Cs3CuF6 (space group P-1, #2), P = 6 GPa by DFT (PBEsol) -> largest atomic spin magnetic moment 1.117 μ_B
CaVBr5Cl (space group P1, #1) by HSE06 hybrid DFT -> largest atomic spin magnetic moment 1.055 μ_B
CrGaNb2O8 (space group C2/m, #12) by PBEsol+U -> largest atomic spin magnetic moment 2.977 μ_B
KLu2FeO6 (space group R-3) by rev-vdW-DF2+U -> largest atomic spin magnetic moment 3.074 μ_B
LiRuF6 (space group P312, #149), under biaxial strain of +2.4% in the (0001) plane, other dimensions fixed by r2SCAN meta-GGA -> largest atomic spin magnetic moment 1.835 μ_B, strain energy 2.946 meV/atom, avg. in-plane stress (+ = tension) 1.548 GPa
MgVI4 (space group P2/m) by HLE17 -> largest atomic spin magnetic moment 2.851 μ_B
La2FeAlO6 (space group I4/m), +3% biaxial strain in the (001) plane, other dimensions held by r2SCAN meta-GGA (remark: not the ground state; doubtful: two programs disagree under PBEsol) -> largest atomic spin magnetic moment 4.039 μ_B, strain energy 25.02 meV/atom
manganese disulfide (space group R-3m, #166), biaxial ε∥ = +2.4%, (0001) plane by HSE06 hybrid DFT -> largest atomic spin magnetic moment 3.493 μ_B; vs observed: unstrained MnS2 (Pa-3): ordered moment 5 μB (for Mn, 4.2 K)
MnZnCl2 (space group C2/m, #12), using the MnHgCl2 cell parameters by HSE06 hybrid DFT (remark: doubtful: it relaxed to a cell whose proportions differ from the given one's by over 8%) -> largest atomic spin magnetic moment 4.622 μ_B
Sr2CrNbO6 (space group C2/m, #12) by WC (remark: not the ground state) -> largest atomic spin magnetic moment 2.549 μ_B
AgNi2AlO4 (space group I-42m, #121) by LDA+U -> largest atomic spin magnetic moment 1.591 μ_B
SrTiF5 (space group C2/c, #15), P = 1.5 GPa by r2SCAN+D3(BJ) -> largest atomic spin magnetic moment 0.755 μ_B